Calculated properties

crystal, system, method, remark, result
solid Al(py)Cl3, "molecular crystal, space group P21/c, 4 formula units per primitive cell, hypothetical packing copied from the Ga analogue", PBE0-D4//rev-vdW-DF2, the same calculation in rev-vdW-DF2 missed its lab check on differences between like compounds, "vibrationless sublimation energy Δ_subE at 0 K 114.6 kJ/mol; enthalpy of sublimation at 298 K, estimated as the static sublimation energy minus 2RT 109.7 kJ/mol; D4 dispersion contribution to the static sublimation energy 84.1 kJ/mol"
solid Sn(S2CNEt2)2(Me)2, "molecular crystal, space group C2/c, Z = 6 in the primitive cell", PBE0-D4//rev-vdW-DF2, the same calculation in rev-vdW-DF2 missed its lab check on differences between like compounds, vibrationless sublimation energy Δ_subE at 0 K 132.9 kJ/mol; molar enthalpy of sublimation at T = 298 K 129.3 kJ/mol; D4 dispersion contribution to the static sublimation energy 148.9 kJ/mol
sublimation 1/2 Hf2(dmap)2(OiPr)6(s) → HfC14H33NO4(g), "molecular lattice, sp. gr. P-1, primitive-cell Z = 2, hypothetical packing borrowed from the Zr congener, ordered version of a disordered structure", rev-vdW-DF2, this method missed its lab check on differences between like compounds; this functional's sublimation energies depend on the pseudopotentials, "vibrationless sublimation energy Δ_subE at 0 K 167.7 kJ/mol; enthalpy of sublimation at 298 K, estimated as the static sublimation energy minus 2RT 162.7 kJ/mol"
AsF5(s), "molecular crystal, space group P63/mmc, Z = 2 in the primitive cell", r2SCAN+rVV10//rev-vdW-DF2, the same calculation in rev-vdW-DF2 missed its lab check on differences between like compounds, vibrationless sublimation energy Δ_subE at 0 K 45.7 kJ/mol; molar enthalpy of sublimation at T = 298 K 40.7 kJ/mol